Relaxed structures from a DFT study of these cases:
- interstitial F in VN (P-6m2)
- a neutral N vacancy in VN (P-6m2)
- F trapped at a vacancy of N in VN (P-6m2)
- a neutral V vacancy in VN (P-6m2)
- F trapped at a vacancy of V in VN (P-6m2)
- F migration by the interstitial mechanism in VN (P-6m2); on the way F takes a site of N and pushes that atom out

They can include metastable forms, forms that only their symmetry keeps from distorting, and reference structures, such as a clean host or a free molecule. Many lattices were held, and may come from another functional. Learned potentials proposed many of the starting structures, and made any amorphous part.

A supercell (1 F, 64 N and 64 V atoms), relaxed in r2SCAN:
129
Lattice="0 0 10.5634 10.9367 0 0 -5.4684 9.4715 0" pbc="T T T"
F 1.367 0.788 -0.001
V 4.119 2.378 -0.001
V 6.836 2.369 0
V 9.553 2.377 0
V 1.368 2.575 0
V 5.47 4.734 0
V 8.201 4.733 0
V -0.011 4.755 0
V 2.747 4.756 -0.001
V -1.354 7.081 0
V 1.367 7.103 0
V 4.089 7.081 0
V 6.835 7.081 0
V -2.553 9.366 0
V 5.288 9.365 -0.001
V 0.025 9.47 0
V 2.71 9.47 0
N 5.48 1.583 1.322
N 8.191 1.583 1.323
N 6.835 3.945 1.322
N -1.377 3.953 1.323
N 1.367 3.987 1.336
N 4.111 3.953 1.323
N -2.732 6.3 1.323
N 0 6.313 1.325
N 2.734 6.313 1.326
N 5.467 6.301 1.323
N -1.332 8.661 1.336
N 1.367 8.681 1.325
N 4.066 8.66 1.335
N -0.096 1.633 1.389
N 2.83 1.633 1.389
N -4.101 8.57 1.389
V 5.478 -0.001 2.648
V 8.193 -0.001 2.648
V 1.368 2.372 2.638
V 6.836 2.37 2.643
V -0.005 4.743 2.648
V 2.739 4.743 2.648
V 5.472 4.733 2.644
V 8.2 4.733 2.643
V -1.363 7.094 2.648
V 1.367 7.102 2.645
V 4.097 7.094 2.648
V -2.73 9.467 2.638
V 5.464 9.467 2.638
V 4.12 2.377 2.654
V 9.551 2.377 2.655
V 6.836 7.081 2.655
N 0 1.578 3.965
N 2.735 1.578 3.965
N 5.473 1.575 3.966
N 8.198 1.575 3.966
N 1.367 3.946 3.961
N 6.835 3.945 3.965
N -1.367 3.95 3.966
N 4.101 3.95 3.966
N -2.73 6.311 3.966
N 0.002 6.314 3.963
N 2.732 6.314 3.963
N 5.464 6.311 3.966
N -4.101 8.681 3.965
N -1.367 8.681 3.961
N 1.367 8.679 3.963
N 4.101 8.681 3.961
V 2.734 -0.001 5.281
V -1.367 2.367 5.281
V 1.367 2.366 5.281
V 4.102 2.367 5.281
V 6.836 2.366 5.281
V -2.733 4.735 5.281
V 0 4.735 5.281
V 2.734 4.735 5.281
V 5.468 4.735 5.281
V -4.101 7.102 5.281
V -1.366 7.103 5.281
V 1.367 7.103 5.281
V 4.101 7.102 5.281
V -5.468 9.47 5.281
V 0 9.47 5.281
V 2.734 9.47 5.281
N 0 1.578 6.597
N 2.735 1.578 6.597
N 5.473 1.575 6.596
N 8.198 1.575 6.596
N 1.367 3.946 6.601
N 6.835 3.945 6.598
N -1.367 3.95 6.596
N 4.101 3.95 6.596
N -2.73 6.311 6.596
N 0.002 6.314 6.599
N 2.732 6.314 6.599
N 5.464 6.311 6.596
N -4.101 8.681 6.597
N -1.367 8.681 6.601
N 1.367 8.679 6.599
N 4.101 8.681 6.601
V 5.478 -0.001 7.915
V 8.193 -0.001 7.915
V 1.367 2.372 7.925
V 4.12 2.377 7.908
V 6.836 2.37 7.919
V 9.551 2.377 7.908
V -0.005 4.743 7.915
V 2.739 4.743 7.915
V 5.472 4.733 7.919
V 8.2 4.733 7.919
V -1.363 7.094 7.915
V 1.367 7.102 7.917
V 4.097 7.094 7.915
V 6.836 7.081 7.908
V -2.729 9.467 7.925
V 5.463 9.467 7.925
N -0.097 1.633 9.173
N 2.831 1.633 9.173
N 5.48 1.583 9.24
N 8.191 1.582 9.24
N 6.835 3.945 9.24
N -1.377 3.953 9.24
N 1.367 3.986 9.227
N 4.111 3.953 9.24
N -2.732 6.3 9.24
N 0 6.313 9.237
N 2.734 6.313 9.237
N 5.467 6.301 9.24
N -4.101 8.569 9.173
N -1.332 8.661 9.227
N 1.367 8.681 9.237
N 4.066 8.66 9.227

A supercell (1 F, 63 N and 64 V atoms), relaxed in r2SCAN:
128
Lattice="0 0 10.5634 10.9367 0 0 -5.4684 9.4715 0" pbc="T T T"
V 5.469 0 0
V 4.106 2.368 -0.001
V 6.831 2.368 -0.001
V 2.738 4.737 -0.001
V 5.468 4.734 0
V 8.199 4.737 -0.001
V -1.368 7.101 0
V 1.368 7.102 0
V 4.1 7.098 -0.001
V 6.836 7.098 -0.001
F 0.001 1.577 1.321
N 2.716 1.586 1.321
N 5.468 1.58 1.321
N 8.22 1.586 1.321
N -1.366 3.925 1.321
N 1.366 3.925 1.321
N 4.104 3.947 1.321
N 6.832 3.947 1.321
N -2.737 6.311 1.321
N 0 6.308 1.321
N 2.736 6.312 1.321
N 5.468 6.309 1.321
N -4.118 8.692 1.321
N -1.371 8.683 1.321
N 1.371 8.683 1.321
N 4.118 8.692 1.321
V 2.731 0.001 2.643
V 5.468 0 2.641
V 8.207 0.001 2.643
V 4.106 2.368 2.642
V 6.831 2.368 2.642
V 0 4.73 2.643
V 2.738 4.737 2.642
V 5.469 4.734 2.641
V 8.199 4.737 2.642
V -1.368 7.102 2.641
V 1.368 7.101 2.641
V 4.1 7.098 2.642
V 6.836 7.097 2.642
V 1.417 2.395 2.69
V 9.52 2.395 2.69
V 5.468 9.413 2.689
N 0 1.577 3.937
N 2.744 1.581 3.966
N 5.468 1.578 3.962
N 8.192 1.581 3.966
N 4.104 3.947 3.963
N 6.832 3.947 3.963
N -1.376 3.952 3.966
N 1.376 3.952 3.966
N -2.735 6.312 3.962
N 0 6.311 3.96
N 2.735 6.313 3.961
N 5.468 6.31 3.962
N -4.1 8.67 3.966
N -1.369 8.682 3.96
N 1.369 8.682 3.96
N 4.1 8.67 3.966
V 1.368 2.367 5.288
V 4.104 2.368 5.284
V 6.832 2.368 5.284
V 9.569 2.367 5.288
V 0 4.736 5.286
V 2.737 4.736 5.284
V 5.468 4.734 5.282
V 8.2 4.736 5.284
V -1.367 7.102 5.281
V 1.367 7.102 5.281
V 4.101 7.099 5.284
V 6.836 7.099 5.284
V -5.468 9.469 5.288
V -2.733 9.469 5.286
V 0 9.47 5.281
V 2.732 9.469 5.286
N 0 1.577 6.602
N 2.736 1.577 6.602
N 5.468 1.577 6.602
N 8.2 1.577 6.602
N -1.368 3.947 6.602
N 1.368 3.947 6.602
N 4.102 3.946 6.602
N 6.834 3.946 6.602
N -2.734 6.313 6.602
N 0 6.314 6.602
N 2.733 6.313 6.602
N 5.468 6.312 6.602
N -4.101 8.679 6.602
N -1.367 8.681 6.602
N 1.366 8.681 6.602
N 4.1 8.679 6.602
V 1.368 2.367 7.917
V 4.105 2.368 7.92
V 6.832 2.368 7.92
V 9.569 2.367 7.917
V 0 4.736 7.918
V 2.737 4.736 7.92
V 5.469 4.734 7.922
V 8.2 4.736 7.92
V -1.367 7.102 7.923
V 1.367 7.102 7.923
V 4.101 7.099 7.92
V 6.836 7.099 7.92
V -2.732 9.469 7.918
V 0 9.47 7.923
V 2.733 9.469 7.918
V 5.468 9.469 7.917
N 2.744 1.581 9.239
N 5.468 1.578 9.243
N 8.192 1.581 9.239
N 4.104 3.947 9.242
N 6.832 3.947 9.242
N -1.376 3.952 9.239
N 1.376 3.952 9.239
N -2.735 6.312 9.243
N 0 6.311 9.245
N 2.735 6.313 9.243
N 5.468 6.31 9.242
N -4.1 8.67 9.239
N -1.369 8.682 9.245
N 1.369 8.682 9.244
N 4.1 8.67 9.239
N 0 1.577 9.268
V 1.416 2.395 10.515
V 9.52 2.394 10.515
V 5.468 9.412 10.515
V 2.73 0.001 10.562
V 8.206 0.001 10.562
V 0 4.73 10.562

A supercell (1 F, 64 N and 63 V atoms), relaxed in r2SCAN:
128
Lattice="0 0 10.5634 10.9367 0 0 -5.4684 9.4715 0" pbc="T T T"
F 9.922 0.585 -0.001
V -1.313 2.415 -0.001
V 1.345 2.39 -0.001
V 4.097 2.365 -0.001
V 6.846 2.361 -0.001
V -2.736 4.74 -0.001
V -0.001 4.743 -0.001
V 2.735 4.735 -0.001
V 5.468 4.74 -0.001
V -4.092 7.14 -0.001
V -1.372 7.106 -0.001
V 1.36 7.099 -0.001
V 4.07 7.11 -0.001
V -2.762 9.444 -0.001
V 2.72 9.4 -0.001
V -0.006 9.47 -0.001
N 2.73 1.578 1.309
N 5.469 1.578 1.316
N 4.105 3.944 1.318
N 6.836 3.945 1.316
N -1.369 3.961 1.315
N 1.38 3.966 1.318
N -2.739 6.311 1.314
N -0.006 6.317 1.318
N 2.723 6.293 1.318
N 5.466 6.317 1.309
N -1.367 8.687 1.314
N 1.353 8.676 1.315
N 8.18 1.591 1.351
N -4.034 8.643 1.367
N 0.07 1.748 1.451
N 3.989 8.536 1.451
V -5.465 9.469 2.545
V 5.464 0 2.641
V -1.355 2.381 2.643
V 4.106 2.366 2.641
V 6.835 2.368 2.644
V -0.001 4.747 2.643
V 2.738 4.733 2.642
V 5.472 4.731 2.641
V 8.2 4.738 2.641
V -4.09 7.106 2.638
V -1.367 7.103 2.641
V 1.356 7.097 2.643
V -2.732 9.459 2.638
V 2.728 9.453 2.643
V 1.386 2.402 2.662
V 4.081 7.069 2.662
N 0.004 1.572 3.964
N 2.74 1.576 3.969
N 5.47 1.576 3.961
N 8.206 1.576 3.968
N -1.366 3.95 3.963
N 4.106 3.943 3.962
N 6.838 3.945 3.961
N 1.367 3.956 3.968
N -2.735 6.316 3.961
N -0.005 6.317 3.96
N 2.725 6.309 3.968
N 5.473 6.309 3.969
N -4.11 8.686 3.952
N -1.369 8.681 3.961
N 1.364 8.678 3.963
N 4.108 8.68 3.964
V -0.001 -0.001 5.281
V 2.729 0 5.281
V -1.363 2.364 5.281
V 1.369 2.366 5.281
V 4.104 2.365 5.281
V 6.84 2.364 5.281
V -2.733 4.736 5.281
V -0.002 4.738 5.281
V 2.734 4.735 5.281
V 5.472 4.734 5.281
V -1.37 7.105 5.281
V 1.363 7.103 5.281
V 4.104 7.102 5.281
V 6.832 7.107 5.281
V 0 9.469 5.281
V 2.738 9.469 5.281
N 0.004 1.572 6.598
N 2.74 1.577 6.593
N 5.47 1.576 6.601
N 8.206 1.576 6.594
N -1.366 3.95 6.599
N 4.106 3.943 6.6
N 6.838 3.945 6.601
N 1.367 3.956 6.594
N -2.735 6.316 6.601
N -0.005 6.317 6.602
N 2.725 6.309 6.594
N 5.472 6.309 6.593
N -4.11 8.686 6.61
N -1.369 8.681 6.601
N 1.364 8.679 6.599
N 4.108 8.68 6.598
V 5.464 0 7.921
V -1.355 2.381 7.919
V 1.386 2.402 7.9
V 4.106 2.366 7.921
V 6.835 2.367 7.918
V -0.001 4.747 7.918
V 2.738 4.733 7.92
V 5.472 4.731 7.921
V 8.2 4.738 7.921
V -4.09 7.106 7.924
V -1.367 7.103 7.921
V 1.356 7.097 7.918
V 4.081 7.069 7.9
V -2.731 9.459 7.924
V 2.728 9.453 7.919
V -5.465 9.469 8.017
N 0.07 1.748 9.111
N 3.989 8.536 9.111
N 5.469 1.577 9.245
N 8.18 1.591 9.21
N 4.105 3.944 9.243
N 6.836 3.945 9.245
N -1.369 3.961 9.247
N 1.38 3.966 9.244
N -2.739 6.311 9.248
N -0.006 6.317 9.243
N 2.723 6.293 9.244
N -4.034 8.643 9.195
N -1.367 8.687 9.248
N 1.353 8.676 9.247
N 2.73 1.578 9.253
N 5.466 6.317 9.253
